Simulation summary

Calculations on BaCaNi$_2$Si$_2$ (P4mm) with BLYP yield a density of states within about 0.4 eV of the Fermi level of 0.713 states/eV per atom. With GFN1-xTB (tight binding), we obtain for PbSe$_2$ (I4/mcm) (remark: without LO-TO splitting) a top optical phonon of 301 cm-1. With r²SCAN+SOC, we obtain for MgFePt$_2$ (P4/mmm) (biaxially strained by -0.5% in the (001) plane) a net moment of 0.9 μB/atom. Calculations on BaZnO2 (R-3m) (at 3 GPa) with DFT-PBEsol (remark: doubtful) yield a mean lattice thermal conductivity at 300 K of 5.610 W/(m K), a lattice thermal conductivity across the c axis at 300 K of 4.763 W/(m K), a lattice thermal conductivity along the c axis at 300 K of 7.304 W/(m K) and a mean lattice thermal conductivity at 300 K with a single isotope of each element of 5.653 W/(m K). Calculations on Na$_2$TiTeO$_6$ (R3) (biaxially strained by -0.8% in the (0001) plane) with DFT-r2SCAN yield an energy relative to the unstrained cell of 1.507 meV/atom and a mean in-plane stress, positive in tension of -2.461 GPa. Calculations on MgCdHg2S4 (Pm) with PET-MAD-S 1.6 (machine-learned potential) (remark: without LO-TO splitting) yield a top optical phonon of 339 cm-1. With HSE12s, we obtain for AuSnSb (P3m1) a volume of 25 Å³/atom. Calculations on CuSnGe$_2$O$_6$ (R3) with rVV10 yield an elastic constant C33 of 76.77 GPa, an elastic constant C44 of 18.30 GPa and a Poisson's ratio (Hill average) of 0.321. With optPBE-vdW, we obtain for Al$_2$In (C2/m) an energy of formation of 0.2 eV/atom. Calculations on CaYIr$_4$ (F-43m) (biaxially strained by +1% in the (001) plane) with DFT-HSE06 (remark: without LO-TO splitting) yield a top optical phonon of 232 cm-1. With DFT-r2SCAN, we obtain for MgRuGa (Pmmm) (biaxially strained by +0.8% in the (100) plane) a volume of 18 Å³/atom. With PET-OMAD-S (machine-learned potential), we obtain for HfZrTiSSe$_5$ (P1) (remark: doubtful: it includes the strain energy of another functional's geometry) an energy of formation of -1.3 eV/atom.